DFT results

[r²SCAN+rVV10] cubic GaN (100) slab model (rock salt, Fm-3m, 5 cation layers, no substrate), bare (remark: not checked against measurements): ⟨M–N⟩ bond length of 5-coordinated surface N atoms = 2.11 angstrom, average net atomic charge (Bader) of surface nitrogen with 5 cation neighbors = -1.65 e
[r²SCAN+rVV10] cubic AlN (100) slab model (rock salt, Fm-3m, 5 cation layers, no substrate), bare (remark: not checked against measurements): ⟨M–N⟩ bond length of 5-coordinated surface N atoms = 2.02 angstrom, average net atomic charge (Bader) of surface nitrogen with 5 cation neighbors = -2.43 e